DFT results

According to ωB97X-D3(BJ), the product complex for the gas-phase ligand-exchange reaction RhF6 + Al(CH3)2Cl → RhClF5 + Al(CH3)2F (quartet electronic state) has a Rh-F distance (bond that the reaction breaks) of 3.92 Å, a Rh-F Mayer bond order (bond that the reaction breaks) of 0.00, a Al-Cl distance (bond that the reaction breaks) of 4.76 Å, a Al-Cl Mayer bond order (bond that the reaction breaks) of 0.00, a Rh-Cl distance (bond that the reaction forms) of 2.16 Å and a Rh-Cl Mayer bond order (bond that the reaction forms) of 1.19.
At the ωB97X-D3(BJ) level, the gas-phase ligand exchange RhF6 + SiH2Cl2 → RhHF5 + SiHCl2F shows a Rh-F distance (reacting bond in the first reactant) of 1.81 Å, a Rh-F Mayer bond order (reacting bond in the first reactant) of 0.90, a Hirshfeld charge on the Rh in the first reactant of 1.05 e, a Si-H distance (reacting bond in the second reactant) of 1.47 Å, a Si-H Mayer bond order (reacting bond in the second reactant) of 0.94 and a Hirshfeld charge on the Si in the second reactant of 0.35 e.